MgO (space group Fm-3m), Ga on Mg's site next to interstitial H, charge -1, spin 1/2, about C3v symmetry, nucleus: O with 5 Mg at 2.01 to 2.11 Å and 1 Ga at 2.28 Å, 2.28 Å from the atom with the most spin, mean of 3 alike by HSE (remark: this charge is never the stable one) => ¹⁷O A-tensor eigenvalue of smallest magnitude -120 MHz, ¹⁷O HFC principal value A<sub>ii</sub> (second largest in magnitude) -120 MHz, principal component of A(¹⁷O) with the largest absolute value -161 MHz, core-polarisation term of the isotropic ¹⁷O HFCC 8.94 MHz
monoclinic HfO<sub>2</sub>, interstitial Rh atom (Rh<sub>i</sub>), charge 0, spin 1/2, about C1 symmetry, nucleus: O with 3 Hf at 2.09 to 2.23 Å and 1 Rh at 2.11 Å, 2.11 Å from the atom with the most spin by r2SCAN on HSE06 geometries (remark: this charge is never the stable one; in a test radical the isotropic part was over 25% off the all-electron value) => a<sub>iso</sub>(¹⁷O) -27.9 MHz, axial component of the ¹⁷O hyperfine tensor, (A∥ − A<sub>iso</sub>)/2 -10.7 MHz
Ta(NtBu)(NEt2)3 adsorbed on bare rutile TiO2(110), coverage 0.65 per nm², reacted: split into TaC12H29N3 (on O) and C4H10N (on Ti), 1 Ta-N bond opened by HSE06-D3//r2SCAN+rVV10 (remark: not checked against measurements; depends on the slab's thickness; other products may be lower) => reaction energy for chemisorption from the gas, with reaction at the surface (negative = exothermic) -3.26 eV
orthorhombic perovskite PbZrO<sub>3</sub> (space group Pbam), Gd substituting for Pb (Gd<sub>Pb</sub>), on the 4h site with 8 O neighbours at a mean 2.73 Å, in the growth that favours it most, with chemical potentials relative to the elements of -5.82 eV for Gd and 0 eV for Pb by r2SCAN with HSE06 band edges (remark: the guest's 4f shell is frozen; not checked against measurements) => formation energy in the +1 charge state with the Fermi level at the valence band maximum -1.86 eV, formation energy in the -1 charge state with the Fermi level at the valence band maximum 5.32 eV, defect formation energy E^f for a mid-gap Fermi level 0.07 eV
cubic Y2O3 (space group Ia-3), Al on Y's site next to Hf on Y's site, charge -1, on the Y site with 6 O at 2.25 to 2.33 Å and the Y site with 6 O at 2.28 Å, atom: Al with 2 O at 1.77 to 1.79 Å, part of the defect by HSE06 ΔSCF on r2SCAN geometries (remark: such values missed their lab check, which had only other elements) => Al 2p core-level shift with respect to Al_Y in the 0 charge state -1.28 eV
SiH<sub>3</sub>SiH<sub>2</sub>/Mo<sub>3</sub>Si(110) (Si termination, N(CH<sub>3</sub>)<sub>2</sub> precoverage 3.7 nm⁻²), 1.35 nm² cell by RPBE//rev-vdW-DF2 (remark: the same calculation in rev-vdW-DF2 missed its lab check on clean surfaces; the layer rearranges into a higher form than its reference, and a lower one may exist; an adsorbate has partly split; the search may have missed a lower arrangement of the layer) => E<sub>f</sub> (vs. SiH<sub>4</sub>(g), H<sub>2</sub>(g)) -0.58 eV, ΔΔE_ads vs. clean surface (positive = weaker binding) 0.50 eV
aqueous-phase HOCl oxidation of the Si(SiH<sub>3</sub>)(OH)<sub>2</sub>-SiH<sub>3</sub> cluster model of Si at its Si-Si bond, 3 further explicit waters, etchant at 1 mol/L, one-step oxidation by ωB97M-V/SMD//B3LYP-D4 (remark: this method missed its lab check; only the oxidant's O transfer was searched, and its Cl transfer may be much faster) => overall free-energy barrier ΔG‡ (25 °C, largest climb from the reactants or any earlier minimum) 74.0 kJ/mol, log₁₀(k<sub>TST</sub>/s⁻¹) per bond (25 °C, [etchant] = 1 M) -0.2, log10 k<sub>Eyring</sub> (second order, per bond, k in L mol⁻¹ s⁻¹, dilute limit, 25 °C) -0.2
amorphous Ga-Zn mixed oxide with a molar Ga-to-Zn ratio of 1:1, Zn atom (bonded to 4 O; 3.79 Å from the defect) at an O vacancy holding one H (charge +1; as H on metal; the missing O was bonded to 1 Ga and 3 Zn; nearest metals Zn at 1.7 Å, Zn at 2.0 Å, Ga at 2.1 Å, Zn at 2.9 Å and Ga at 3.4 Å) by r²SCAN (remark: not checked against measurements; a learned potential made the glass; without the cell's charged background, about 0.2 eV higher per unit of positive charge; with the core hole its sign may differ) => Zn 1s XPS binding energy shift (initial-state approximation) referenced to the mean of all Zn sites in the defect-free film 0.49 eV, ΔE<sub>B</sub>(Zn 1s, initial state) with respect to the same site in the defect-free cell 0.15 eV
H at an interstitial site in amorphous In-Ta oxide (In:Ta = 5:1 at. ratio) by HISS (remark: a learned potential made the glass; not checked against measurements; some of its traps are shallow in r2SCAN, and may ionise in a larger cell) => σ[E(OH + 2 adjacent trapped e⁻) − E(hydride)] across sites for q = -1 0.48 eV
MoC(10-10) slab (space group P-6m2), WC-type structure, 17.7 Å slab, with a stepped cut in a cell of 5.64 × 5.82 Å, on one of the slab's two faces, for the Mo atom 0.68 Å below the outermost atom by r²SCAN => q<sub>Bader</sub> 1.19 e, shortest molybdenum-carbon distance 2.087 angstrom
bixbyite In2O3 (space group Ia-3), Mg on In's site next to N on O's site, charge +1, spin 1/2, on the In site with 6 O at a mean 2.19 Å, about C1 symmetry, nucleus: N with 1 O at 1.37 Å, 2 In at 2.27 to 2.29 Å and 1 Mg at 2.34 Å, part of the defect and with the most spin by DD-PBE0 on HSE06 geometries => isotropic part of the nitrogen-14 hyperfine tensor 28.2 MHz, ¹⁴N anisotropic hyperfine constant b (A∥ = a + 2b) 34.6 MHz, ¹⁴N quadrupole coupling constant e²qQ/h -5.70 MHz, local spin population from Voronoi analysis 0.677 electrons
α-cristobalite SiO<sub>2</sub>(101) with single silanols (one OH per surface Si) at 4.9 per nm², reaction O-SiHMe2* + O3 → O-SiMe2(OOOH)* (oxidant's insertion; following O-H* + SiH2Me2 → O-SiHMe2* + H2; the grafted Si is bonded to one O of the surface), 1.63 nm² cell by r2SCAN+rVV10 => Bader partial charge of the reacting silicon atom at the transition state 2.95 e, Bader partial charge of the reacting hydrogen atom at the transition state -0.41 e
layered hexagonal AlN alloyed with Ca and Ti (16.7% and 16.7% of the cation sublattice, respectively), flat layers imposed, clamped to the wurtzite phase's (0001) plane at +1% biaxial strain, one quasi-random Al32Ca8Ti8N48 cell by r2SCAN+rVV10 => average effective coordination number of N 3.5, mean bond length around N 1.902 angstrom
HfS2 (space group P-3m1), 1T polytype, in shear on (0001) along [2-1-10], other stresses relaxed by r2SCAN+rVV10 (remark: the indices depend on the axes' setting, which may be turned 180° about c from the usual one) => ε<sub>⊥</sub> (normal to the slip plane) at shear strain γ = 9.5% 1.4 %, ε<sub>⊥</sub> (normal to the slip plane) at shear strain γ = 10.5% 1.7 %, ε<sub>⊥</sub> (normal to the slip plane) at shear strain γ = 14% 2.3 %
gas-phase formation of SnI<sub>4</sub> and HCl from SnClI<sub>3</sub> and HI by protonolysis by CCSD(T)//ωB97X-D3(BJ) => Δ<sub>r</sub>H(298 K) -24.8 kJ/mol
the second transition state in the aqueous cleavage of the Mo-N bond of MoO2(OH)-NHMoO2OH (a cluster model of the oxidised surface of a nitride of Mo) by F⁻, 3 further explicit waters, etchant at 1 mol/L, a path on which the metal first binds the new group; at this point: Mo-N breaks by ωB97M-V/SMD//B3LYP-D4 => Wiberg bond index of the Mo–N bond to the leaving group 0.04, net atomic charge of the molybdenum centre from intrinsic atomic orbitals 1.93 e, IAO atomic charge on the departing N atom -0.95 e
Ge(001)-(2×1) with all other surface sites capped by Cl, reaction Cl* + H* → HCl(g) (recombinative desorption) at the two atoms of one dimer (Ge-Cl and Sn-H), 2.56 nm² cell by rev-vdW-DF2//r2SCAN+rVV10 (remark: r2SCAN+rVV10 missed its lab check on barriers) => activation energy 1.13 eV, reverse barrier from the adsorbed products 0.71 eV, ΔE‡_overall, largest rise from any state to a subsequent one, desorption step included 1.13 eV
Ir (space group Fm-3m), randomly distributed substitutional Cu on Ir sites, 12.0 per 100 lattice sites by GGA-PBEsol => density 21.2 g/cc, (V − V<sub>perfect</sub>)/V<sub>perfect</sub> at equal number of lattice sites (uncertainty ≥ 0.5 pp) -1.7 %
Si<sub>3</sub>H<sub>8</sub>* dissociation into SiH<sub>3</sub>SiH<sub>2</sub>SiH<sub>2</sub>* and H* on the Si-terminated (112) surface of tetragonal MoSi<sub>2</sub> with 8.1 preadsorbed Cl atoms per nm², 1.24 nm² cell by harmonic transition-state theory on r2SCAN+rVV10//rev-vdW-DF2 (remark: the same calculation in rev-vdW-DF2 missed its lab check on clean surfaces' barriers; the layer has a lower arrangement that the search missed; the surface itself rearranges; the layer rearranges into a higher form than its reference, and a lower one may exist; may include a further rebuilding of the surface) => log10 of the reactive sticking probability at 300 °C, assuming no blocking by the layer -14.3
NiCl<sub>2</sub> adsorbed on Ni-terminated δ-Ni<sub>2</sub>Si(100) (axes b < a < c) precovered with 13.4 Si per nm², 1.05 nm² cell by rev-vdW-DF2 (remark: the surface itself rearranges; it may split as it lands) => shortest Ni–Si bond length between adsorbate and surface 2.18 angstrom, shortest Cl–Si bond length between adsorbate and surface 2.15 angstrom, maximum Ni-Cl bond length within the adsorbate 2.64 angstrom
initial complex formed between Al(C<sub>2</sub>H<sub>5</sub>)(OH)<sub>2</sub> and H<sub>2</sub>O in the gas phase before protolytic cleavage to Al(OH)<sub>3</sub> and C<sub>2</sub>H<sub>6</sub>, singlet by ωB97M-V//ωB97X-D3(BJ) (remark: not checked against measurements) => ΔH(298 K) relative to separated reactants -79.0 kJ/mol
amorphous Ga-Zn mixed oxide with a molar Ga-to-Zn ratio of 2:1, Zn atom (neighbours O at 1.88, 1.90 and 1.92 Å; nearest metal Ga at 2.69 Å; 3.62 Å from the defect) at an O vacancy holding one H (charge 0; as H on metal; the missing O was bonded to 3 Ga; nearest metals Ga at 2.2 Å, Ga at 2.3 Å, Ga at 2.4 Å, Ga at 2.7 Å and Zn at 3.0 Å) by HSE06 on r2SCAN geometries (remark: a learned potential made the glass; this form is never the stable one in HSE06) => s-orbital spin population in the atom's PAW sphere 0.010 electrons, p contribution to the atom's net spin in its projector augmented-wave (PAW) sphere 0.025 electrons, d-projected spin population within the atomic PAW sphere 0.016 electrons
diamond cubic Si, Si–Au defect pair (Si<sub>i</sub>–Au<sub>Si</sub>), net spin 0 μB at charge +1 and 1 μB at charge 0 by DD-r2SCAN (remark: it has rearranged away from the named sites; one charge is never the lowest (negative U); other motions may carry the capture; one vibration describes it poorly; from an extrapolated curve; such barriers missed their lab check, and real ones can be far lower) => Marcus activation energy for hole capture by the defect in charge state 0 0.90 eV
Ge-I, O–N defect pair (O<sub>i</sub>–N<sub>Ge</sub>), at the measured lattice, charge 0, spin 1/2, about C1 symmetry, nucleus: Ge with 4 Ge at 2.45 Å, 4.03 Å from the atom with the most spin, the higher in isotropic coupling's size of 2 such by PBEsol on HSE06 geometries => local spin population from Voronoi analysis 0.032 electrons